Computed values

Compound	System	Method	Remark	Atoms-in-molecules (AIM) charge of the reacting Mo atom at the transition state [e]	Atoms-in-molecules (AIM) charge of the reacting C atom at the transition state [e]	Atoms-in-molecules (AIM) charge of the reacting H atom at the transition state [e]
bare Mo(110) surface	reaction Ru(EtCp)2 → C14H17Ru* + H* (by C-H scission; Ru(EtCp)2 = bis(ethylcyclopentadienyl)ruthenium) at a full inhibitor layer of ethanol (bound by EtOH → C2H5O* + ½ H2; 5.9 per nm²), in-plane cell area 1.54 nm²	r2SCAN+rVV10	an unconfirmed saddle	0.26	-0.23	-0.17